Task: estimate the r2SCAN meta-GGA result for Cd substituting for Al (next to 6 Al, 6 Cu and 2 Ni) in Ir2NiCu2Al5 (Amm2) (1 in 20).
Answer: N(E) within ~0.4 eV of EF 0.260 states/eV per atom

Task: estimate the DFT (PBEsol) result for a (110)-oriented surface of Al5Cu3NiCo (P4mm, tetragonal) (6.2 Å film) (remark: doubtful).
Answer: N(E) within ~0.2 eV of EF 0.428 states/eV per atom

Measurements on undoped AgGaS2 (chalcopyrite, I-42d) find a band gap of 2.73 eV (300 K).
Q: What does DFT-LDA give for Mo substituting for Ga (MoGa) in chalcopyrite silver gallium sulfide (1 in 10) (remark: doubtful)?
A: The calculated maximum bandgap in the neighbourhood of the Fermi energy is 0.865 eV.

Q: What does HSE06 hybrid DFT give for CuNi2Y (R-3m, rhombohedral) (remark: doubtful: it includes the strain energy of another functional's geometry)?
A: The heat of formation is -0.2 eV atom⁻¹.